| Compound | Symmetry | Functional | Result |
|---|---|---|---|
| Ti8MoC6Sb2 | Cm | GGA-PBEsol | shear modulus 100 GPa; Young's modulus 250 GPa |
| La2HfTe4S | Pbam | HSE | calculated band gap 0.00 eV |